DFT results

[rev-vdW-DF2//r2SCAN+rVV10] HfF4 adsorbed on amorphous SiO2 with 4.1 OH per nm², coverage 0.69 per nm², intact (remark: the same calculation in r2SCAN+rVV10 missed its lab check; one small patch, and a learned potential made the glass; the surface is metastable, as it has a lower form): ΔE_ads (negative means binding) = -1.30 eV
[HSE06-D3//r2SCAN+rVV10] MoF₆ on hydroxylated m-HfO₂ (1̄11) with 2.3 on-top OH, 2.3 bridging OH and 2.3 co-adsorbed H₂O molecules per nm², adsorbed without dissociation, 0.76/nm² (remark: not checked against measurements; a bond of the surface opens): ΔE_ads (negative means binding) = -2.37 eV
[RPBE-D3//r2SCAN+rVV10] ClF₃ on the 2×1 reconstructed Si(100) surface terminated by one H per dimer atom, adsorbed without dissociation, 0.85/nm² (remark: not checked against measurements; at best metastable, as a reacted form is lower in r2SCAN+rVV10): ΔE_ads (negative means binding) = -0.37 eV